{"formula": "vacant O site with 2 additional Cl near the a-SiO₂/a-InGaZnO₄ interface (model #2)", "case": "0.5 Å from interface 1 on the amorphous InGaZnO₄ side", "xc": "hybrid DFT (HSE06)", "remark": "one site in one model; includes a wider rearrangement of the stack; a lower structure may be missing; not checked against measurements", "passivation reaction energy (negative if exothermic) exchanging atoms with Cl2 molecules (Fermi level at mid-gap of amorphous InGaZnO4) [eV]": -1.05, "passivation reaction energy (negative if exothermic) from 2 HCl, releasing H2 (Fermi level at mid-gap of amorphous InGaZnO4) [eV]": 0.91}